First-principles data

Q: What does HSE06 give for S on Si's site next to a vacancy of Si in diamond cubic Si (Fd-3m) (charge +1, spin 1/2, about Cs symmetry, nucleus: Si with 3 Si at 2.36 to 2.48 Å, 3.66 Å from the atom with the most spin, mean of 2 alike) (remark: the isotropic part lacks core polarization)?
A: The isotropic part of the ²⁹Si hyperfine tensor is -37.9 MHz and the ²⁹Si anisotropic hyperfine parameter b (with A∥ = a + 2b) is -2.38 MHz.